First-principles data

Ag6P2TeS7 (Pm); PBEsol+D3 (remark: doubtful: it includes the strain energy of another functional's geometry); formation energy referenced to the Pmn21 phases of Ag3PS4 and Ag3PTe4: 9.965 meV/atom